First-principles data

According to LDA, the (111) face of In₃Sn [Pm3̄m, #221] (10.8 Å film) (remark: doubtful) has a density of states within about 0.2 eV of the Fermi level of 0.553 states/eV per atom.
At the r2SCAN level, the (010) face of PbSnSSe [P2₁/m, #11] (8.4 Å film) shows a surface energy of 0.14 J/m2.